Computed values

compound; symmetry; functional; result
KTiIO6; P312; r2SCAN; optical dielectric constant 3.43
barium aluminum germanide (BaAl2Ge2); I4/mmm; r2SCAN; net spin moment 0.0 Bohr magnetons per atom